Computed values

BiVSiO6 (space group P1)
functional: r2SCAN+rVV10
enthalpy of formation: -2.43 eV/atom

Pd<sub>3</sub>RhSe<sub>4</sub> (palladium rhodium selenide) (space group P2/m, no. 10), (010) facet
functional: DFT (r2SCAN)
specific surface energy: 0.56 J/m²

SrCuZnF<sub>7</sub> (strontium copper zinc fluoride) (space group P2<sub>1</sub>/c, no. 14)
functional: DFT (r2SCAN)
theoretical band-gap energy: 1.71 eV

Ga<sub>2</sub>V<sub>2</sub>S<sub>5</sub> (gallium vanadium sulfide) (space group P-3m1, no. 164)
functional: DFT (r2SCAN)
maximum local magnetic moment: 2.30 μ_B
J<sub>s</sub>: 0.00 T
E(lowest non-FM order) − E(FM): -128 meV per magnetic atom

Cs4Pb8Sn (space group I4mm)
functional: r2SCAN+rVV10
theoretical band-gap energy: 0.95 eV

LiTl<sub>3</sub>Lu<sub>2</sub>Cd<sub>3</sub>Zn<sub>3</sub>Mn<sub>2</sub>S<sub>13</sub> (space group P3m1, no. 156)
functional: DFT (r2SCAN)
volume per atom: 23.0 Å3/atom

Pb<sub>5</sub>SnO<sub>8</sub> (lead tin oxide) (space group P2/m, no. 10)
functional: r2SCAN+rVV10
bulk modulus: 57 GPa

CaAlGe<sub>3</sub> (calcium aluminum germanide) (space group R3m, no. 160)
functional: DFT (r2SCAN)
volume per atom: 23.3 Å3/atom